- TiSi3C4 [P-4m2, tetragonal], under biaxial strain of +1% in the (001) plane: PBE hole mass (harmonic mean over directions) 0.676 m_e, energy relative to the unstrained cell 2.280 meV/atom, mean in-plane stress, positive in tension 3.443 GPa
- half-Heusler TiIrSb: PBEsol hole mass (harmonic mean over directions) 0.576 m_e, shear modulus (Hill average) 67.95 GPa, Young's modulus (Hill average) 180.3 GPa, elastic constant C11 254.4 GPa, elastic constant C12 132.9 GPa
- wurtzite AlN [P63mc], +2% biaxial strain in the (0001) plane: PBEsol+D3 hole mass (harmonic mean over directions) 0.623 m_e
- O3-NaRhO2 [R-3m, rhombohedral]: GLLB-SC (remark: doubtful) hole mass (harmonic mean over directions) 6.497 m_e
- TiSiC2 [P-4m2, tetragonal], under biaxial strain of -2% in the (110) plane: rSCAN hole mass (harmonic mean over directions) 1.216 m_e, energy relative to the unstrained cell 6.749 meV/atom, mean in-plane stress, positive in tension -4.632 GPa
- zinc-blende ZnS [F-43m, cubic]: WC hole mass (harmonic mean over directions) 0.351 m_e; vs measured: hole mass 0.59 m_e (zincblende, 300 K)
- rock-salt CsF, at 3 GPa: PBEsol hole mass (harmonic mean over directions) 1.540 m_e, shear modulus (Hill average) 12.35 GPa, Young's modulus (Hill average) 33.65 GPa, elastic constant C11 82.72 GPa, elastic constant C12 19.97 GPa; vs measured: CsF (NaCl structure, Fm-3m) at ambient pressure: shear modulus 9.61 GPa (polycrystal, 298 K, Voigt-Reuss-Hill average of single-crystal constants, from single-crystal elastic constants), Young's modulus 25.41 GPa (polycrystal, 298 K, Voigt-Reuss-Hill average of single-crystal constants, from single-crystal elastic constants), C11 44.06 GPa (single crystal, 298 K, adiabatic, ultrasonic); CsF (rocksalt, Fm-3m) at ambient pressure: C12 15.4 GPa
- zinc-blende CdTe [F-43m], at 1 GPa: PBE hole mass (harmonic mean over directions) 0.142 m_e; vs measured: CdTe (zincblende, F-43m) at ambient pressure: hole mass 0.63 m_e (300 K)